Simulation summary

compound, system, method, remark, gallium 2p core-level binding energy minus its mean value in the film without defects [eV]
underdense amorphous InGaZnO4 of density 5.53 g/cm³, "Ga atom (neighbours O at 1.82, 1.83, 1.85 and 1.87 Å; nearest metal Ga at 2.89 Å), quenched structure 8, no defects", LAK ΔSCF on r2SCAN geometries, not checked against measurements; a learned potential made the glass, 0.23